Relaxed structures from a DFT study of Ga on As's site next to O on As's site in GaAs (F-43m)

They can include metastable forms and reference structures, such as a clean host or a free molecule. Learned potentials proposed many of the starting structures, and made any amorphous part.

A periodic cell (As126Ga129O, net moment 1 μB), relaxed in r2SCAN:
256
Lattice="-11.3358 11.3358 11.3358 11.3358 -11.3358 11.3358 11.3358 11.3358 -11.3358" pbc="T T T"
Ga 11.34 8.504 -8.496
Ga 8.511 11.337 -8.502
As 7.093 7.072 -7.074
As 12.755 7.085 -7.081
As 9.92 9.918 -7.079
As 7.092 12.753 -7.085
Ga 5.661 5.664 -5.657
Ga 11.335 5.671 -5.666
Ga 8.498 8.507 -5.66
Ga 11.338 11.331 -5.661
As 7.067 9.925 -4.254
As 9.915 12.746 -4.253
As 7.068 15.58 -4.258
As 7.09 4.249 -4.238
As 12.752 4.253 -4.248
As 9.916 7.082 -4.24
As 12.749 9.906 -4.238
Ga 5.598 14.164 -2.897
Ga 5.693 2.831 -2.801
Ga 11.337 2.833 -2.833
Ga 17.002 2.844 -2.839
Ga 2.831 5.674 -2.833
Ga 8.506 5.661 -2.816
Ga 14.169 5.672 -2.83
Ga 5.659 8.501 -2.83
Ga 11.334 8.485 -2.811
Ga 8.49 11.337 -2.835
As 7.041 12.758 -1.455
As 1.419 1.42 -1.414
As 7.126 1.418 -1.366
As 18.432 1.429 -1.428
As 9.93 4.237 -1.394
As 4.254 4.254 -1.412
As 15.583 4.253 -1.408
As 7.085 7.084 -1.414
As 12.748 7.055 -1.38
As 4.245 9.923 -1.422
As 9.912 9.919 -1.415
As 4.241 15.582 -1.425
Ga 0.005 0.004 0.004
Ga 5.672 -0.004 0.01
Ga 11.346 0.007 0.023
Ga 2.835 2.837 0.004
Ga 14.147 2.839 -0.005
Ga 5.677 5.662 0.006
Ga 2.828 8.501 -0.013
Ga 8.504 8.497 0.004
Ga 14.162 8.506 0.005
Ga 5.662 11.336 -0.006
Ga 11.327 11.339 0.002
Ga 2.827 14.162 -0.004
Ga 8.472 14.171 -0.022
Ga 0.003 17.013 0.013
Ga 5.665 17 -0.004
Ga 2.835 19.833 -0.002
Ga 8.574 2.813 0.081
Ga 11.34 5.618 0.058
As 1.418 -1.419 1.417
As 7.089 -1.415 1.435
As -1.414 1.424 1.417
As 4.252 1.418 1.423
As 15.618 1.439 1.387
As 7.098 4.24 1.431
As 1.412 4.267 1.403
As 18.412 4.254 1.421
As 4.25 7.085 1.411
As 9.925 7.079 1.428
As 1.415 9.918 1.412
As 7.084 9.919 1.414
As -1.414 12.747 1.416
As 4.249 12.753 1.417
As 9.901 12.76 1.405
As 1.418 15.585 1.419
As -1.414 18.426 1.427
As 4.249 18.418 1.415
As 12.761 4.178 1.514
As 10.019 1.394 1.563
Ga 14.425 -0.289 2.55
Ga 2.837 -0.004 2.838
Ga 0.003 2.845 2.832
Ga 5.652 2.848 2.845
Ga 2.825 5.678 2.83
Ga 8.52 5.651 2.839
Ga 14.179 5.678 2.83
Ga -0.005 8.505 2.83
Ga 5.672 8.497 2.83
Ga 11.34 8.505 2.84
Ga -2.829 11.329 2.833
Ga 2.833 11.332 2.83
Ga 8.498 11.341 2.83
Ga 0 14.165 2.832
Ga 5.665 14.175 2.831
Ga -2.828 16.995 2.834
Ga 2.835 17.002 2.834
Ga 11.325 -2.842 2.89
Ga 8.455 0.014 2.901
Ga 17.009 2.841 2.858
Ga 11.472 2.75 3.111
Ga 10.086 -1.312 4.221
As 1.414 1.416 4.249
As 15.499 4.186 4.248
As 7.095 7.077 4.249
As 4.253 9.916 4.249
As 9.92 9.926 4.247
As 7.083 12.758 4.249
As 7.112 -4.22 4.265
As 15.609 -1.457 4.277
As 4.254 -1.417 4.255
As 7.058 1.457 4.283
As 9.925 4.247 4.3
As -1.419 4.257 4.25
As 4.234 4.265 4.252
As 1.41 7.091 4.251
As 12.752 7.085 4.256
As -1.428 9.906 4.255
As -4.241 12.742 4.256
As 1.415 12.748 4.252
As -1.414 15.582 4.256
As 4.256 15.594 4.254
O 12.533 1.82 4.513
Ga 11.444 0.346 5.384
Ga 13.908 2.768 5.55
Ga 8.555 -2.69 5.587
Ga 11.336 -5.654 5.664
Ga 5.683 -5.648 5.66
Ga 2.837 -2.833 5.672
Ga 14.112 -2.838 5.681
Ga 5.661 0.006 5.686
Ga 16.994 0.027 5.667
Ga -2.831 2.839 5.67
Ga 2.828 2.835 5.668
Ga 8.491 2.85 5.72
Ga 16.953 5.624 5.667
Ga -0.004 5.675 5.672
Ga 5.662 5.674 5.665
Ga 11.316 5.698 5.692
Ga -2.854 8.486 5.672
Ga 2.83 8.505 5.666
Ga 8.502 8.511 5.659
Ga -5.665 11.336 5.677
Ga -0.008 11.331 5.668
Ga 5.666 11.342 5.662
Ga -2.834 14.168 5.673
Ga 2.832 14.175 5.664
As 9.907 -4.209 7.041
As 12.716 -1.288 6.968
As 15.469 1.421 6.99
As 7.088 -7.073 7.084
As 12.751 -7.081 7.087
As 4.254 -4.248 7.089
As 15.577 -4.24 7.082
As 7.078 -1.414 7.09
As 4.237 1.421 7.092
As 9.965 1.456 7.074
As 1.41 4.248 7.081
As 7.065 4.271 7.103
As 12.712 4.257 7.091
As -1.426 7.085 7.092
As 4.248 7.088 7.08
As 9.906 7.109 7.099
As 15.581 7.083 7.083
As -4.25 9.919 7.095
As 1.412 9.919 7.087
As 7.091 9.927 7.073
As -1.419 12.75 7.092
As -7.069 12.756 7.104
As 4.25 12.759 7.082
Ga 11.337 -2.768 8.415
Ga 11.338 -8.497 8.504
Ga 8.516 -5.641 8.479
Ga 5.664 -2.821 8.505
Ga 2.827 -0.001 8.507
Ga 8.526 0.008 8.462
Ga 14.152 -0.02 8.48
Ga -0.005 2.827 8.498
Ga 5.663 2.831 8.508
Ga 11.304 2.86 8.534
Ga -2.848 5.665 8.504
Ga 2.837 5.658 8.492
Ga 8.498 5.676 8.511
Ga 14.17 5.66 8.491
Ga -5.666 8.496 8.507
Ga -0.004 8.506 8.512
Ga 5.686 8.497 8.479
Ga 11.34 8.512 8.507
Ga -8.498 11.338 8.506
Ga -2.829 11.333 8.52
Ga 2.836 11.337 8.494
Ga 8.512 11.337 8.493
As 9.916 -7.072 9.911
As 7.087 -4.246 9.911
As 12.741 -4.21 9.874
As 4.243 -1.416 9.926
As 9.926 -1.407 9.898
As 1.411 1.415 9.92
As 7.102 1.415 9.902
As 12.75 1.419 9.907
As -1.427 4.238 9.904
As 4.247 4.246 9.921
As 9.907 4.274 9.948
As -4.249 7.089 9.929
As 1.413 7.064 9.906
As 7.085 7.09 9.922
As 12.751 7.08 9.913
As -7.083 9.917 9.921
As -1.413 9.922 9.943
As 4.273 9.914 9.887
As 9.923 9.927 9.922
As 1.415 12.747 9.92
Ga 8.505 -8.491 11.337
Ga 5.67 -5.658 11.333
Ga 11.337 -5.642 11.309
Ga 8.509 -2.827 11.319
Ga 5.678 0 11.325
Ga 11.339 0.001 11.324
Ga 2.832 2.827 11.338
Ga 8.5 2.828 11.339
Ga -0.01 5.648 11.33
Ga 5.68 5.653 11.33
Ga 2.881 8.463 11.28
Ga 8.513 8.498 11.332
Ga 5.702 11.315 11.302
Ga -2.821 8.494 11.365
As 9.915 -4.246 12.746
As 7.091 -1.418 12.747
As 4.26 1.413 12.748
As 1.419 4.242 12.75
As -1.387 7.069 12.749
As 4.262 7.06 12.745
As 1.416 9.833 12.694
As 4.253 -4.242 12.752
As 1.412 -1.411 12.756
As 7.088 4.242 12.758
As -4.254 4.255 12.753
As 7.097 9.915 12.752
Ga 5.694 8.466 14.149
Ga 8.498 -5.663 14.169
Ga 5.671 -2.83 14.17
Ga 2.838 0.004 14.169
Ga -0.01 2.837 14.168
Ga 5.68 2.818 14.175
Ga 2.856 5.633 14.175
Ga -2.833 5.686 14.166
Ga -5.663 8.491 14.177
As 7.053 -4.278 15.591
As 4.254 -1.413 15.589
As 1.42 1.422 15.586
As 4.271 4.227 15.594
As -1.42 4.258 15.585
As 1.449 7.044 15.566
Ga 2.833 -2.83 17.002
Ga 0.003 0.005 17.002
Ga -2.835 2.842 17.001
Ga 2.839 2.833 17.017
As 1.42 -1.411 18.421
As -1.414 1.424 18.418

A periodic cell (As126Ga129O, charge -1), relaxed in r2SCAN:
256
Lattice="-11.3358 11.3358 11.3358 11.3358 -11.3358 11.3358 11.3358 11.3358 -11.3358" pbc="T T T"
As 9.914 12.731 -9.887
Ga 11.339 8.512 -8.503
As 7.097 7.097 -7.082
As 12.752 7.085 -7.084
As 9.955 9.952 -7.079
As 7.091 12.748 -7.086
Ga 5.675 5.675 -5.667
Ga 11.337 5.67 -5.663
Ga 8.528 8.524 -5.67
Ga 5.673 11.338 -5.673
As 4.253 7.085 -4.25
As 7.094 9.923 -4.252
As 12.738 4.247 -4.234
As 9.92 7.085 -4.244
As 15.587 7.077 -4.248
As 12.762 9.906 -4.242
As 7.073 15.589 -4.237
Ga 5.674 2.849 -2.843
Ga 11.308 2.837 -2.805
Ga 17.012 2.83 -2.828
Ga 2.839 5.672 -2.815
Ga 8.494 5.671 -2.826
Ga 14.17 5.662 -2.827
Ga 5.673 8.502 -2.835
Ga 11.34 8.497 -2.828
Ga 8.518 11.344 -2.843
Ga 5.662 14.174 -2.826
Ga 2.832 17.009 -2.833
As 7.066 1.422 -1.401
As 12.748 1.419 -1.408
As 18.432 1.414 -1.414
As 4.262 4.234 -1.431
As 9.873 4.246 -1.373
As 15.592 4.248 -1.412
As 7.076 7.079 -1.404
As 12.75 7.077 -1.409
As 4.258 9.939 -1.432
As 9.921 9.918 -1.418
As 1.419 12.757 -1.418
As 7.094 12.755 -1.422
As 4.246 15.591 -1.412
Ga 0.001 0.018 0.001
Ga 11.324 0.005 0.005
Ga 14.174 2.831 0.003
Ga 2.814 2.867 0.023
Ga 5.626 5.671 0.007
Ga 11.326 5.662 0.007
Ga 2.82 8.526 -0.038
Ga 8.499 8.501 -0.002
Ga 5.675 11.339 -0.001
Ga 2.833 14.172 0.002
Ga 5.672 0.043 0.079
Ga 8.422 2.839 0.066
Ga 0.089 5.669 0.089
As 1.418 -1.41 1.419
As 9.902 1.425 1.426
As 15.596 1.402 1.402
Ga 1.408 4.145 1.409
As 12.753 4.248 1.417
As 4.251 7.144 1.408
As 9.909 7.08 1.42
As 1.409 9.929 1.41
As 7.095 9.925 1.421
As 12.748 9.92 1.415
As -1.418 12.757 1.42
As 4.254 12.755 1.416
As 1.411 15.589 1.411
As 4.256 1.484 1.492
As 6.97 4.259 1.52
Ga 2.588 5.791 2.589
Ga 5.666 -2.838 2.844
Ga 11.332 -2.831 2.834
Ga 2.833 0.018 2.834
Ga 8.482 0.01 2.837
Ga 14.175 -0.001 2.827
Ga 19.832 -0.017 2.821
Ga 11.331 2.838 2.835
Ga 17.017 2.827 2.826
Ga 0.023 2.867 2.815
Ga -2.816 5.672 2.839
Ga 8.481 5.665 2.828
Ga 14.173 5.667 2.827
Ga -0.038 8.526 2.821
Ga 5.665 8.514 2.829
Ga 11.326 8.499 2.834
Ga 2.828 11.338 2.829
Ga 8.507 11.338 2.832
Ga 0.002 14.172 2.834
Ga 5.676 14.171 2.829
Ga -2.834 17.009 2.833
Ga 2.831 17.004 2.832
Ga 5.523 2.932 3.095
As 15.589 -1.418 4.248
As 12.757 1.422 4.241
As 9.906 4.247 4.25
As 15.594 4.253 4.244
As 6.978 6.98 4.241
As 12.751 7.077 4.242
As 4.249 9.928 4.25
As -1.412 15.591 4.247
As 4.249 15.584 4.25
As 12.748 -4.248 4.256
As 4.252 -1.416 4.253
As 9.909 -1.409 4.253
As 7.07 1.423 4.287
As 1.492 1.484 4.256
As -1.431 4.234 4.263
As -4.251 7.085 4.254
As 1.408 7.144 4.252
As -1.433 9.939 4.259
As 9.878 9.879 4.255
As 1.416 12.755 4.255
As 7.09 12.755 4.251
O 4.553 3.933 4.554
Ga 3.094 2.932 5.524
Ga 5.536 5.371 5.537
Ga 0.007 5.671 5.626
Ga 11.342 -5.674 5.681
Ga 2.843 -2.838 5.667
Ga 8.511 -2.849 5.671
Ga 14.176 -2.833 5.668
Ga 0.078 0.043 5.672
Ga 5.687 -0.031 5.688
Ga 11.346 0.002 5.657
Ga -2.844 2.849 5.674
Ga 8.521 2.806 5.683
Ga 14.174 2.841 5.659
Ga -5.667 5.675 5.675
Ga 11.331 5.661 5.659
Ga 8.431 8.434 5.659
Ga -2.836 8.502 5.674
Ga 2.829 8.514 5.666
Ga 14.166 8.491 5.662
Ga -5.673 11.338 5.673
Ga -0.002 11.339 5.675
Ga 5.663 11.34 5.664
Ga 11.308 11.311 5.675
Ga -2.827 14.174 5.663
Ga 2.829 14.171 5.677
Ga 5.671 16.995 5.672
As 1.519 4.259 6.97
As 4.24 6.98 6.979
As 7.089 -7.087 7.09
As 12.753 -7.089 7.101
As 9.923 -4.257 7.092
As 7.099 -1.44 7.099
As 12.758 -1.406 7.071
As -1.402 1.422 7.067
As 4.286 1.423 7.07
As 9.937 1.404 7.095
As 15.59 1.425 7.078
As 7.07 4.206 7.07
As 12.754 4.254 7.081
As -7.083 7.097 7.097
As -1.404 7.079 7.077
As 9.905 7.073 7.073
As -4.253 9.923 7.094
As 1.42 9.925 7.096
As 7.072 9.904 7.072
As 12.747 9.897 7.073
As -7.087 12.748 7.092
As -1.423 12.755 7.095
As 4.251 12.755 7.091
As -4.237 15.589 7.074
Ga 0.065 2.839 8.422
Ga 5.658 8.434 8.431
Ga 11.343 -8.507 8.54
Ga 8.52 -5.688 8.521
Ga 5.671 -2.849 8.512
Ga 11.347 -2.823 8.49
Ga 2.836 0.01 8.483
Ga 8.509 -0.009 8.51
Ga 14.171 0.012 8.489
Ga 5.683 2.806 8.522
Ga 11.342 2.838 8.503
Ga -2.826 5.671 8.495
Ga 2.827 5.665 8.482
Ga 8.478 5.664 8.479
Ga -5.671 8.524 8.529
Ga -0.003 8.501 8.5
Ga 11.322 8.498 8.496
Ga -2.843 11.343 8.519
Ga 2.831 11.338 8.508
Ga 8.498 11.324 8.499
As 7.091 -4.257 9.924
As 12.738 -4.231 9.901
As 4.252 -1.409 9.909
As 9.921 -1.421 9.921
As 1.426 1.425 9.902
As 7.094 1.404 9.937
As -1.373 4.246 9.873
As 4.249 4.247 9.907
As 9.904 4.251 9.905
As -4.245 7.085 9.92
As 1.42 7.08 9.91
As 7.073 7.073 9.905
As 12.749 7.089 9.917
As -1.418 9.918 9.922
As 4.255 9.879 9.878
As 9.919 9.917 9.92
As -9.888 12.731 9.914
As 9.951 -7.058 9.952
As -7.079 9.952 9.956
Ga 8.54 -8.507 11.344
Ga 5.68 -5.674 11.343
Ga 2.834 -2.831 11.333
Ga 8.489 -2.823 11.347
Ga 0.004 0.005 11.325
Ga 5.656 0.002 11.346
Ga 11.332 0.006 11.332
Ga -2.806 2.837 11.309
Ga 2.834 2.838 11.332
Ga 8.502 2.838 11.342
Ga -5.664 5.67 11.337
Ga 0.006 5.662 11.327
Ga 5.658 5.661 11.331
Ga 11.327 5.672 11.327
Ga -8.503 8.512 11.339
Ga -2.828 8.497 11.341
Ga 2.833 8.499 11.327
Ga 8.495 8.498 11.323
Ga 5.674 11.311 11.309
As 4.255 -4.248 12.749
As 9.9 -4.231 12.739
As -1.408 1.419 12.749
As -4.234 4.247 12.739
As 9.916 7.089 12.749
As 1.415 9.92 12.749
As 7.072 9.897 12.748
As 7.1 -7.089 12.754
As 7.07 -1.406 12.758
As 4.24 1.422 12.757
As 1.416 4.248 12.753
As 7.08 4.254 12.755
As -7.085 7.085 12.753
As -1.41 7.077 12.751
As 4.242 7.077 12.751
As -4.243 9.906 12.763
Ga 5.667 -2.833 14.176
Ga 2.826 -0.001 14.176
Ga 8.489 0.012 14.171
Ga 0.002 2.831 14.174
Ga 5.659 2.841 14.174
Ga -2.828 5.662 14.171
Ga 2.826 5.667 14.174
Ga 5.662 8.491 14.166
As 4.247 -1.418 15.589
As 1.402 1.402 15.597
As 7.077 1.425 15.59
As -1.413 4.248 15.592
As 4.243 4.253 15.595
As -4.249 7.077 15.588
Ga -2.829 2.83 17.013
Ga 2.825 2.827 17.017
As -1.415 1.414 18.432
Ga 2.82 -0.017 19.833
